Computed values

bimolecular gas-phase exchange NbBr₅ + AlI₃ → NbBr₄I + AlBrI₂ by collision-limit rate theory on PBE0-D3(BJ)//ωB97X-D3(BJ) (remark: not checked against measurements; no saddle was found, and the real rate may be far lower) -> log10 of an upper bound on the rate constant in cm³ molecule⁻¹ s⁻¹ (100 °C, high-pressure limit) -9.9, log10 of an upper bound on the rate constant in cm³ molecule⁻¹ s⁻¹ (200 °C, high-pressure limit) -9.8, log10 of an upper bound on the rate constant in cm³ molecule⁻¹ s⁻¹ (300 °C, high-pressure limit) -9.8, log10 of an upper bound on the rate constant in cm³ molecule⁻¹ s⁻¹ (400 °C, high-pressure limit) -9.7
protonolysis reaction AlF₃ + (CH₃)₂NNH₂ → Al(CH₃N(CH₃)NH)F₂ + HF in the gas phase by collision-limit rate theory on ωB97M-V//ωB97X-D3(BJ) (remark: this method missed its lab check on rates; no saddle was found, and the real rate may be far lower; the pair may be trapped as a complex) -> log10 of an upper bound on the rate constant in cm³ molecule⁻¹ s⁻¹ (100 °C, high-pressure limit) -17.9, log10 of an upper bound on the rate constant in cm³ molecule⁻¹ s⁻¹ (200 °C, high-pressure limit) -16.3, log10 of an upper bound on the rate constant in cm³ molecule⁻¹ s⁻¹ (300 °C, high-pressure limit) -15.1, log10 of an upper bound on the rate constant in cm³ molecule⁻¹ s⁻¹ (400 °C, high-pressure limit) -14.3
gas-phase oxidative addition Ru(CH3)Cp(CO) + Si2H6 → Ru(SiH3)2(CH3)Cp(CO) by collision theory for hard spheres 5 Å across (remark: not checked against measurements; no saddle was found, and the real rate may be far lower; may be far slower at low pressure) -> log10 of an upper bound on the rate constant in cm³ molecule⁻¹ s⁻¹ (100 °C, high-pressure limit) -9.5, log10 of an upper bound on the rate constant in cm³ molecule⁻¹ s⁻¹ (200 °C, high-pressure limit) -9.4, log10 of an upper bound on the rate constant in cm³ molecule⁻¹ s⁻¹ (300 °C, high-pressure limit) -9.4, log10 of an upper bound on the rate constant in cm³ molecule⁻¹ s⁻¹ (400 °C, high-pressure limit) -9.4
the gas-phase ligand exchange HfF4 + Zn(C2H5)2 → Hf(C2H5)F3 + Zn(C2H5)F by collision-limit rate theory on PBE0-D3(BJ)//ωB97X-D3(BJ) (remark: not checked against measurements; no saddle was found, and the real rate may be far lower) -> log10 of an upper bound on the rate constant in cm³ molecule⁻¹ s⁻¹ (100 °C, high-pressure limit) -22.1, log10 of an upper bound on the rate constant in cm³ molecule⁻¹ s⁻¹ (200 °C, high-pressure limit) -19.2, log10 of an upper bound on the rate constant in cm³ molecule⁻¹ s⁻¹ (300 °C, high-pressure limit) -17.3, log10 of an upper bound on the rate constant in cm³ molecule⁻¹ s⁻¹ (400 °C, high-pressure limit) -16.0
gas-phase reaction ZnCl₂ + CH₃OH → Zn(CH₃O)Cl + HCl by collision-limit rate theory on r²SCAN-D4//ωB97X-D3(BJ) (remark: the same calculation in ωB97M-V missed its lab check on rates; no saddle was found, and the real rate may be far lower) -> log10 of an upper bound on the rate constant in cm³ molecule⁻¹ s⁻¹ (100 °C, high-pressure limit) -21.8, log10 of an upper bound on the rate constant in cm³ molecule⁻¹ s⁻¹ (200 °C, high-pressure limit) -19.1, log10 of an upper bound on the rate constant in cm³ molecule⁻¹ s⁻¹ (300 °C, high-pressure limit) -17.3, log10 of an upper bound on the rate constant in cm³ molecule⁻¹ s⁻¹ (400 °C, high-pressure limit) -16.1
gas-phase reaction IrCl(CO)₃ + HCOOH → Ir(HCOO)(CO)₃ + HCl by collision-limit rate theory on PW6B95-D3(BJ)//ωB97X-D3(BJ) (remark: the same calculation in ωB97M-V missed its lab check on rates; no saddle was found, and the real rate may be far lower; a second search found a slower path, over a saddle) -> log10 of an upper bound on the rate constant in cm³ molecule⁻¹ s⁻¹ (100 °C, high-pressure limit) -16.9, log10 of an upper bound on the rate constant in cm³ molecule⁻¹ s⁻¹ (200 °C, high-pressure limit) -15.5, log10 of an upper bound on the rate constant in cm³ molecule⁻¹ s⁻¹ (300 °C, high-pressure limit) -14.6, log10 of an upper bound on the rate constant in cm³ molecule⁻¹ s⁻¹ (400 °C, high-pressure limit) -14.0
vapor-phase abstraction reaction of WBr₅ with hydrogen atoms producing WBr₄ and HBr by collision theory for hard spheres 5 Å across (remark: not checked against measurements; no saddle was found, and the real rate may be far lower) -> log10 of an upper bound on the rate constant in cm³ molecule⁻¹ s⁻¹ (100 °C, high-pressure limit) -8.7, log10 of an upper bound on the rate constant in cm³ molecule⁻¹ s⁻¹ (200 °C, high-pressure limit) -8.6, log10 of an upper bound on the rate constant in cm³ molecule⁻¹ s⁻¹ (300 °C, high-pressure limit) -8.6, log10 of an upper bound on the rate constant in cm³ molecule⁻¹ s⁻¹ (400 °C, high-pressure limit) -8.5
bimolecular gas-phase exchange MoBr₄ + AlCl₃ → MoBr₃Cl + AlBrCl₂ by collision-limit rate theory on r²SCAN-D4//ωB97X-D3(BJ) (remark: not checked against measurements; no saddle was found, and the real rate may be far lower) -> log10 of an upper bound on the rate constant in cm³ molecule⁻¹ s⁻¹ (100 °C, high-pressure limit) -9.9, log10 of an upper bound on the rate constant in cm³ molecule⁻¹ s⁻¹ (200 °C, high-pressure limit) -9.8, log10 of an upper bound on the rate constant in cm³ molecule⁻¹ s⁻¹ (300 °C, high-pressure limit) -9.7, log10 of an upper bound on the rate constant in cm³ molecule⁻¹ s⁻¹ (400 °C, high-pressure limit) -9.6
the gas-phase ligand exchange Ta(CH3)3Cl2 + AlH3 → TaH(CH3)3Cl + AlH2Cl by collision-limit rate theory on ωB97M-V//ωB97X-D3(BJ) (remark: not checked against measurements; no saddle was found, and the real rate may be far lower) -> log10 of an upper bound on the rate constant in cm³ molecule⁻¹ s⁻¹ (100 °C, high-pressure limit) -10.6, log10 of an upper bound on the rate constant in cm³ molecule⁻¹ s⁻¹ (200 °C, high-pressure limit) -10.0, log10 of an upper bound on the rate constant in cm³ molecule⁻¹ s⁻¹ (300 °C, high-pressure limit) -9.7, log10 of an upper bound on the rate constant in cm³ molecule⁻¹ s⁻¹ (400 °C, high-pressure limit) -9.5
bimolecular gas-phase exchange Hf(CH₃O)₄ + Al(CH₃)₃ → Hf(CH₃O)₃(CH₃) + Al(CH₃O)(CH₃)₂ by collision-limit rate theory on ωB97M-V//ωB97X-D3(BJ) (remark: not checked against measurements; no saddle was found, and the real rate may be far lower; one step's saddle wasn't found in DFT; the pair may be trapped as a complex) -> log10 of an upper bound on the rate constant in cm³ molecule⁻¹ s⁻¹ (100 °C, high-pressure limit) -11.9, log10 of an upper bound on the rate constant in cm³ molecule⁻¹ s⁻¹ (200 °C, high-pressure limit) -11.0, log10 of an upper bound on the rate constant in cm³ molecule⁻¹ s⁻¹ (300 °C, high-pressure limit) -10.5, log10 of an upper bound on the rate constant in cm³ molecule⁻¹ s⁻¹ (400 °C, high-pressure limit) -10.1
gas-phase ligand exchange CuCl + Al(N(CH3)2)3 → Cu(N(CH3)2) + Al(N(CH3)2)2Cl by collision-limit rate theory on PW6B95-D3(BJ)//ωB97X-D3(BJ) (remark: not checked against measurements; no saddle was found, and the real rate may be far lower; the pair may be trapped as a complex) -> log10 of an upper bound on the rate constant in cm³ molecule⁻¹ s⁻¹ (100 °C, high-pressure limit) -17.0, log10 of an upper bound on the rate constant in cm³ molecule⁻¹ s⁻¹ (200 °C, high-pressure limit) -14.9, log10 of an upper bound on the rate constant in cm³ molecule⁻¹ s⁻¹ (300 °C, high-pressure limit) -13.6, log10 of an upper bound on the rate constant in cm³ molecule⁻¹ s⁻¹ (400 °C, high-pressure limit) -12.6
gas-phase oxidative addition of Si₂H₆ to Ru(C₆H₆) to form Ru(C₆H₆)(SiH₃)₂ by collision theory for hard spheres 5 Å across (remark: not checked against measurements; no saddle was found, and the real rate may be far lower; may be far slower at low pressure) -> log10 of an upper bound on the rate constant in cm³ molecule⁻¹ s⁻¹ (100 °C, high-pressure limit) -9.5, log10 of an upper bound on the rate constant in cm³ molecule⁻¹ s⁻¹ (200 °C, high-pressure limit) -9.4, log10 of an upper bound on the rate constant in cm³ molecule⁻¹ s⁻¹ (300 °C, high-pressure limit) -9.4, log10 of an upper bound on the rate constant in cm³ molecule⁻¹ s⁻¹ (400 °C, high-pressure limit) -9.4
the gas-phase ligand exchange Ni(CH2CHCH2)Cp + AlCl3 → NiCpCl + Al(CH2CHCH2)Cl2 by collision-limit rate theory on r²SCAN-D4//ωB97X-D3(BJ) (remark: not checked against measurements; no saddle was found, and the real rate may be far lower; needs a change of spin, so may be far slower) -> log10 of an upper bound on the rate constant in cm³ molecule⁻¹ s⁻¹ (100 °C, triplet path, high-pressure limit) -21.6, log10 of an upper bound on the rate constant in cm³ molecule⁻¹ s⁻¹ (200 °C, triplet path, high-pressure limit) -18.7, log10 of an upper bound on the rate constant in cm³ molecule⁻¹ s⁻¹ (300 °C, triplet path, high-pressure limit) -16.8, log10 of an upper bound on the rate constant in cm³ molecule⁻¹ s⁻¹ (400 °C, triplet path, high-pressure limit) -15.4
gas-phase oxidative addition of HI to RhCl(PF₃) to form RhHClI(PF₃) by collision theory for hard spheres 5 Å across (remark: not checked against measurements; no saddle was found, and the real rate may be far lower; needs a change of spin, so may be far slower; may be far slower at low pressure) -> log10 of an upper bound on the rate constant in cm³ molecule⁻¹ s⁻¹ (100 °C, singlet path, high-pressure limit) -9.6, log10 of an upper bound on the rate constant in cm³ molecule⁻¹ s⁻¹ (200 °C, singlet path, high-pressure limit) -9.6, log10 of an upper bound on the rate constant in cm³ molecule⁻¹ s⁻¹ (300 °C, singlet path, high-pressure limit) -9.5, log10 of an upper bound on the rate constant in cm³ molecule⁻¹ s⁻¹ (400 °C, singlet path, high-pressure limit) -9.5
bimolecular gas-phase exchange TiI₄ + AlCl₃ → TiClI₃ + AlCl₂I by collision-limit rate theory on ωB97M-V//ωB97X-D3(BJ) (remark: not checked against measurements; no saddle was found, and the real rate may be far lower) -> log10 of an upper bound on the rate constant in cm³ molecule⁻¹ s⁻¹ (100 °C, high-pressure limit) -9.7, log10 of an upper bound on the rate constant in cm³ molecule⁻¹ s⁻¹ (200 °C, high-pressure limit) -9.6, log10 of an upper bound on the rate constant in cm³ molecule⁻¹ s⁻¹ (300 °C, high-pressure limit) -9.6, log10 of an upper bound on the rate constant in cm³ molecule⁻¹ s⁻¹ (400 °C, high-pressure limit) -9.6
gas-phase reaction AlCl₃ + H₂O₂ → Al(OOH)Cl₂ + HCl by collision-limit rate theory on PBE0-D3(BJ)//ωB97X-D3(BJ) (remark: the same calculation in ωB97M-V missed its lab check on rates; no saddle was found, and the real rate may be far lower; a second search found a slower path, over a saddle) -> log10 of an upper bound on the rate constant in cm³ molecule⁻¹ s⁻¹ (100 °C, high-pressure limit) -11.3, log10 of an upper bound on the rate constant in cm³ molecule⁻¹ s⁻¹ (200 °C, high-pressure limit) -11.0, log10 of an upper bound on the rate constant in cm³ molecule⁻¹ s⁻¹ (300 °C, high-pressure limit) -10.7, log10 of an upper bound on the rate constant in cm³ molecule⁻¹ s⁻¹ (400 °C, high-pressure limit) -10.5
gas-phase reaction Al(CH3CH(CH3)O)(CH3)2 + Si(OH)(OSiH3)3 → Al(OSi(OSiH3)3)(CH3)2 + CH3CH(CH3)OH, second reactant: a molecular model of a lone silanol; surface modeled: silica by collision theory for hard spheres 5 Å across (remark: not checked against measurements; no saddle was found, and the real rate may be far lower; the pair has a much lower bound form, so the molecule may stay on the site instead) -> log10 of an upper bound on the rate constant in cm³ molecule⁻¹ s⁻¹ (100 °C, high-pressure limit) -9.6, log10 of an upper bound on the rate constant in cm³ molecule⁻¹ s⁻¹ (200 °C, high-pressure limit) -9.5, log10 of an upper bound on the rate constant in cm³ molecule⁻¹ s⁻¹ (300 °C, high-pressure limit) -9.5, log10 of an upper bound on the rate constant in cm³ molecule⁻¹ s⁻¹ (400 °C, high-pressure limit) -9.5
gas-phase reaction GaF₃ + N₂H₄ → Ga(NH₂NH)F₂ + HF by collision-limit rate theory on r²SCAN-D4//ωB97X-D3(BJ) (remark: the same calculation in ωB97M-V missed its lab check on rates; no saddle was found, and the real rate may be far lower; the pair may be trapped as a complex) -> log10 of an upper bound on the rate constant in cm³ molecule⁻¹ s⁻¹ (100 °C, high-pressure limit) -13.9, log10 of an upper bound on the rate constant in cm³ molecule⁻¹ s⁻¹ (200 °C, high-pressure limit) -12.9, log10 of an upper bound on the rate constant in cm³ molecule⁻¹ s⁻¹ (300 °C, high-pressure limit) -12.3, log10 of an upper bound on the rate constant in cm³ molecule⁻¹ s⁻¹ (400 °C, high-pressure limit) -11.8
the gas-phase ligand exchange Ta(CH3)3Cl2 + BH3 → TaH(CH3)3Cl + BH2Cl by collision-limit rate theory on PBE0-D3(BJ)//ωB97X-D3(BJ) (remark: not checked against measurements; no saddle was found, and the real rate may be far lower) -> log10 of an upper bound on the rate constant in cm³ molecule⁻¹ s⁻¹ (100 °C, high-pressure limit) -19.2, log10 of an upper bound on the rate constant in cm³ molecule⁻¹ s⁻¹ (200 °C, high-pressure limit) -16.8, log10 of an upper bound on the rate constant in cm³ molecule⁻¹ s⁻¹ (300 °C, high-pressure limit) -15.1, log10 of an upper bound on the rate constant in cm³ molecule⁻¹ s⁻¹ (400 °C, high-pressure limit) -13.9
the gas-phase ligand exchange AlH(CH3)2 + BH3 → AlH2(CH3) + BH2CH3 by collision theory for hard spheres 5 Å across (remark: not checked against measurements; no saddle was found, and the real rate may be far lower; the pair may be trapped as a complex) -> log10 of an upper bound on the rate constant in cm³ molecule⁻¹ s⁻¹ (100 °C, high-pressure limit) -9.2, log10 of an upper bound on the rate constant in cm³ molecule⁻¹ s⁻¹ (200 °C, high-pressure limit) -9.1, log10 of an upper bound on the rate constant in cm³ molecule⁻¹ s⁻¹ (300 °C, high-pressure limit) -9.1, log10 of an upper bound on the rate constant in cm³ molecule⁻¹ s⁻¹ (400 °C, high-pressure limit) -9.1
the gas-phase protolysis ZnCl2 + N2H4 → Zn(NH2NH)Cl + HCl by collision-limit rate theory on CCSD(T)//ωB97X-D3(BJ) (remark: the same calculation in ωB97M-V missed its lab check on rates; no saddle was found, and the real rate may be far lower) -> log10 of an upper bound on the rate constant in cm³ molecule⁻¹ s⁻¹ (100 °C, high-pressure limit) -23.5, log10 of an upper bound on the rate constant in cm³ molecule⁻¹ s⁻¹ (200 °C, high-pressure limit) -20.3, log10 of an upper bound on the rate constant in cm³ molecule⁻¹ s⁻¹ (300 °C, high-pressure limit) -18.2, log10 of an upper bound on the rate constant in cm³ molecule⁻¹ s⁻¹ (400 °C, high-pressure limit) -16.7
bimolecular gas-phase exchange MoF₅ + AlCl₃ → MoClF₄ + AlCl₂F by collision theory for hard spheres 5 Å across (remark: not checked against measurements; no saddle was found, and the real rate may be far lower; the pair may be trapped as a complex) -> log10 of an upper bound on the rate constant in cm³ molecule⁻¹ s⁻¹ (100 °C, high-pressure limit) -9.6, log10 of an upper bound on the rate constant in cm³ molecule⁻¹ s⁻¹ (200 °C, high-pressure limit) -9.6, log10 of an upper bound on the rate constant in cm³ molecule⁻¹ s⁻¹ (300 °C, high-pressure limit) -9.5, log10 of an upper bound on the rate constant in cm³ molecule⁻¹ s⁻¹ (400 °C, high-pressure limit) -9.5
bimolecular gas-phase exchange TiCl₄ + AlH₃ → TiHCl₃ + AlH₂Cl by collision-limit rate theory on PBE0-D3(BJ)//ωB97X-D3(BJ) (remark: not checked against measurements; no saddle was found, and the real rate may be far lower) -> log10 of an upper bound on the rate constant in cm³ molecule⁻¹ s⁻¹ (100 °C, high-pressure limit) -9.8, log10 of an upper bound on the rate constant in cm³ molecule⁻¹ s⁻¹ (200 °C, high-pressure limit) -9.5, log10 of an upper bound on the rate constant in cm³ molecule⁻¹ s⁻¹ (300 °C, high-pressure limit) -9.4, log10 of an upper bound on the rate constant in cm³ molecule⁻¹ s⁻¹ (400 °C, high-pressure limit) -9.3
Co(TMEDA)Cl₂ + BH₃ → CoH(TMEDA)Cl + BH₂Cl (ligand exchange, gas phase), tmeda: tetramethylethylenediamine by collision-limit rate theory on ωB97M-V//ωB97X-D3(BJ) (remark: not checked against measurements; no saddle was found, and the real rate may be far lower) -> log10 of an upper bound on the rate constant in cm³ molecule⁻¹ s⁻¹ (100 °C, high-pressure limit) -19.6, log10 of an upper bound on the rate constant in cm³ molecule⁻¹ s⁻¹ (200 °C, high-pressure limit) -17.1, log10 of an upper bound on the rate constant in cm³ molecule⁻¹ s⁻¹ (300 °C, high-pressure limit) -15.4, log10 of an upper bound on the rate constant in cm³ molecule⁻¹ s⁻¹ (400 °C, high-pressure limit) -14.2